DFT results

[r²SCAN+rVV10] 2H-SnS₂ (P-3m1, No. 164), Cr-for-Sn substitution, 1 of 9 replaced: unit-cell parameter a = 3.657 Å, c lattice constant = 5.761 Å, doped-site bond distance d_avg, averaged over the 6 nearest neighbours = 2.436 Å, relative change in volume per atom = -3.639 %
[r²SCAN] BaCaZnP2 (Cmc21), Sr substituting for Ca, 1 in 12: unit-cell parameter a = 4.226 Å, b-axis length = 16.85 Å, c lattice constant = 7.038 Å, doped-site bond distance d_avg, averaged over the 13 nearest neighbours = 3.277 Å, relative change in volume per atom = 0.772 %
[r²SCAN] CoPdAu₂Sn₄ (C2/m, No. 12): unit-cell parameter a = 12.96 Å, b-axis length = 4.154 Å, c lattice constant = 7.234 Å, D_calc = 10.58 g cm⁻³, average distance from each atom to its closest neighbor = 2.645 Å, angle β between the conventional lattice vectors a and c = 123.5 deg
[HSE06] Rb₂ZnAsH (P2₁/m, No. 11), Ga-for-Zn substitution, 1 of 6 replaced: unit-cell parameter a = 7.196 Å, b-axis length = 4.222 Å, c lattice constant = 10.34 Å, average nearest-neighbor distance at the doped site = 1.693 Å, relative change in volume per atom = 0.971 %
[r²SCAN] Ba₂RuN₂ (I4/mmm, No. 139): unit-cell parameter a = 4.165 Å, c lattice constant = 13.08 Å
[r²SCAN] antiferrodistortive SrTiO₃, Zr-for-Sr substitution, 1 of 8 replaced: unit-cell parameter a = 5.460 Å, c lattice constant = 7.880 Å, doped-site bond distance d_avg, averaged over the 12 nearest neighbours = 2.594 Å, relative change in volume per atom = -1.448 %
[r²SCAN] WRu₁₂ (Im-3, No. 204), Mn-for-Ru substitution, 1 of 24 replaced: unit-cell parameter a = 7.173 Å, doped-site bond distance d_avg, averaged over the 11 nearest neighbours = 2.688 Å, relative change in volume per atom = -0.041 %
[r²SCAN] TaCo₃ (P6₃/mmc, No. 194): unit-cell parameter a = 5.114 Å, c lattice constant = 4.115 Å, D_calc = 12.74 g cm⁻³, average distance from each atom to its closest neighbor = 2.456 Å, shortest interatomic distance d_min = 2.422 Å [experimental value: TaCo3 (α, Cu3Au type, Pm-3m): density = 12.25 g/cm³ (X-ray density, metastable phase, X-ray diffraction)]
[r²SCAN] LiSr₂CuO₄ (P4/mmm, No. 123), Na-for-Li substitution, 1 of 4 replaced: unit-cell parameter a = 5.588 Å, c lattice constant = 3.410 Å, doped-site bond distance d_avg, averaged over the 4 nearest neighbours = 2.138 Å, relative change in volume per atom = 1.609 %
[r²SCAN] Hf₄Ru (P-1, No. 2): unit-cell parameter a = 3.270 Å, b-axis length = 5.749 Å, c lattice constant = 5.753 Å, D_calc = 13.61 g cm⁻³, average distance from each atom to its closest neighbor = 2.784 Å, mean nearest-neighbour (NN) distance of hafnium for a coordination number of 14 = 3.176 Å
[r²SCAN] Sc₂RhGa₈ (Cmmm, No. 65), Y-for-Sc substitution, 1 of 6 replaced: unit-cell parameter a = 5.874 Å, b-axis length = 5.923 Å, c lattice constant = 10.80 Å, doped-site bond distance d_avg, averaged over the 12 nearest neighbours = 2.963 Å, relative change in volume per atom = 1.587 %
[r²SCAN] Fe3Pt2Ni7 (P-4m2), Co substituting for Fe (next to 8 Ni and 4 Pt), 16.7% Co: unit-cell parameter a = 3.613 Å, c lattice constant = 10.81 Å, relative change in volume per atom = -0.317 %
[r²SCAN] Zr₆CuSb₂ (P-62m, No. 189), In-for-Sb substitution, doped with 25% indium: unit-cell parameter a = 7.777 Å, c lattice constant = 3.730 Å, doped-site bond distance d_avg, averaged over the 9 nearest neighbours = 3.022 Å, relative change in volume per atom = 0.303 %
[r²SCAN] MgCo5Ga4 (P4/mmm): unit-cell parameter a = 2.871 Å, c lattice constant = 14.35 Å, D_calc = 8.390 g cm⁻³, average distance from each atom to its closest neighbor = 2.450 Å, shortest interatomic distance d_min = 2.402 Å
[r²SCAN] NaTl₂MnCl₆ (I4/m, No. 87), Cd-for-Na substitution, 1 of 5 replaced: unit-cell parameter a = 6.975 Å, c lattice constant = 10.63 Å, doped-site bond distance d_avg, averaged over the 6 nearest neighbours = 2.618 Å, relative change in volume per atom = 0.255 %
[r²SCAN] FePt₂Zn (P4/mmm, No. 123), Mn-for-Fe substitution, 1 of 8 replaced: unit-cell parameter a = 2.805 Å, c lattice constant = 7.167 Å, doped-site bond distance d_avg, averaged over the 12 nearest neighbours = 2.740 Å, relative change in volume per atom = 0.466 %
[PBEsol] FePt₂Ni (P4mm, No. 99): unit-cell parameter a = 2.678 Å, c lattice constant = 7.309 Å
[r²SCAN+D3(BJ)] W₃SnS₄Se₄ (Pm, No. 6): unit-cell parameter a = 5.969 Å, b-axis length = 3.303 Å, c lattice constant = 12.61 Å
[rVV10] Mo₂V₂Se₇Te (Cm, No. 8): unit-cell parameter a = 26.98 Å, b-axis length = 3.395 Å, c lattice constant = 5.879 Å
[PBEsol] K2H2Co3V2O10 (C2/m), F substituting for O (site 4 of 4), 1 in 20: unit-cell parameter a = 14.98 Å, b-axis length = 5.838 Å, c lattice constant = 5.188 Å, average nearest-neighbor distance at the doped site = 1.841 Å, relative change in volume per atom = 1.211 %
[r²SCAN] TiAuAl (Cmcm): unit-cell parameter a = 4.420 Å, b-axis length = 7.652 Å, c lattice constant = 5.753 Å, D_calc = 9.279 g cm⁻³, average distance from each atom to its closest neighbor = 2.660 Å, mean nearest-neighbour (NN) distance of aluminum for a coordination number of 11 = 2.816 Å
[PBEsol] ScInMnSe₃ (Cmcm, No. 63), Tl-for-In substitution, 1 of 6 replaced (remark: not the ground state): unit-cell parameter a = 3.867 Å, b-axis length = 13.52 Å, c lattice constant = 10.40 Å, doped-site bond distance d_avg, averaged over the 10 nearest neighbours = 3.304 Å, relative change in volume per atom = 1.143 %
[r²SCAN] zinc-blende CdS, Hf-for-Cd substitution, 1 of 16 replaced: unit-cell parameter a = 5.904 Å, doped-site bond distance d_avg, averaged over the 4 nearest neighbours = 2.447 Å, relative change in volume per atom = 1.347 %
[r²SCAN+D3(BJ)] GeS2 (P42/nmc), V substituting for Ge, 1 in 8: unit-cell parameter a = 3.494 Å, c lattice constant = 10.93 Å, doped-site bond distance d_avg, averaged over the 4 nearest neighbours = 2.196 Å, relative change in volume per atom = 0.242 %
[HSE06] fergusonite LuNbO₄ (C2/c, No. 15), Pd-for-Lu substitution, 1 of 4 replaced: unit-cell parameter a = 6.887 Å, b-axis length = 10.95 Å, c lattice constant = 4.980 Å, doped-site bond distance d_avg, averaged over the 8 nearest neighbours = 2.376 Å, relative change in volume per atom = -0.601 %
[r²SCAN] V (Im-3m, No. 229), substitutional Zr impurity, 1 of 32 replaced: unit-cell parameter a = 3.005 Å, doped-site bond distance d_avg, averaged over the 8 nearest neighbours = 2.713 Å, relative change in volume per atom = 1.885 %
[r²SCAN] SnGe₃Si (Cm, No. 8): unit-cell parameter a = 13.59 Å, b-axis length = 4.104 Å, c lattice constant = 10.05 Å
[HSE06] SrYAuSe3 (Cmcm): unit-cell parameter a = 4.142 Å, b-axis length = 13.80 Å, c lattice constant = 10.70 Å
[r²SCAN] Hf₂S₃Te, Sb-for-Te substitution in a sheet, 1 of 6 replaced: unit-cell parameter a = 3.677 Å, b-axis length = 6.476 Å, z_max − z_min of the atomic positions = 3.440 Å, doped-site bond distance d_avg, averaged over the 3 nearest neighbours = 2.949 Å, per-atom area change ΔA/A_0 = -1.080 %
[PBEsol] UAsSb (P4/nmm), Sc substituting for U, 1 in 8: unit-cell parameter a = 4.077 Å, c lattice constant = 8.170 Å, doped-site bond distance d_avg, averaged over the 9 nearest neighbours = 3.029 Å, relative change in volume per atom = -0.643 %
[r²SCAN] rock-salt TiC, La-for-Ti substitution, 1 of 16 replaced: unit-cell parameter a = 4.407 Å, doped-site bond distance d_avg, averaged over the 6 nearest neighbours = 2.359 Å, relative change in volume per atom = 5.618 %
[r²SCAN+rVV10] ε-InSe (P-6m2, No. 187), Ru-for-Se substitution (site 1 of 2), 1 of 16 replaced: unit-cell parameter a = 4.015 Å, c lattice constant = 16.13 Å, doped-site bond distance d_avg, averaged over the 3 nearest neighbours = 2.753 Å, relative change in volume per atom = -4.433 %